Within Boltzmann equation in PET-MAD, on a structure that the potential relaxed and DFT didn't, with Zn's mass set to 24.3, orthorhombic Mg2ZnO3 (Immm) (temperature: 300, mass of: Zn, mass: 24.3) is found to have a κ_C/(κ_P + κ_C) at T = 300 K (MLIP-based phonon BTE, mass substitution on one element) of 3.00 %, a four-phonon scattering fraction for heat-carrying phonons at 300 K (BTE, MLIP, one element's mass changed) of 10.0 %, a phonon mean free path at 50% cumulative lattice thermal conductivity at 300 K (BTE, machine-learning potential, one element's mass changed) of 31.4 nm, a κ_L along a at 300 K (MLIP + BTE, one element's mass changed) of 29.39 W/mK, a b-axis lattice thermal conductivity κ_lat at 300 K with mass substitution on one element (machine-learned interatomic potential, phonon BTE) of 25.89 W/mK and a phonon thermal conductivity in the c direction at 300 K from the Boltzmann transport equation using a machine-learned interatomic potential, with one element's mass altered of 26.46 W/mK.
Within Boltzmann equation in PET-MAD, on a structure that the potential relaxed and DFT didn't, with Ba's mass set to 226, trigonal BaMg2P2 (P-3m1) (temperature: 300, grain: 50, mass of: Ba, mass: 226.0) is found to have a κ_C/(κ_P + κ_C) at T = 300 K (MLIP-based phonon BTE, mass substitution on one element) of 1.29 %, a four-phonon scattering fraction for heat-carrying phonons at 300 K (BTE, MLIP, one element's mass changed) of 5.0 %, a phonon mean free path at 50% cumulative lattice thermal conductivity at 300 K (BTE, machine-learning potential, one element's mass changed) of 63.6 nm, a κ_L along a at 300 K (MLIP + BTE, one element's mass changed) of 6.96 W/mK, a b-axis lattice thermal conductivity κ_lat at 300 K with mass substitution on one element (machine-learned interatomic potential, phonon BTE) of 6.96 W/mK and a phonon thermal conductivity in the c direction at 300 K from the Boltzmann transport equation using a machine-learned interatomic potential, with one element's mass altered of 4.80 W/mK.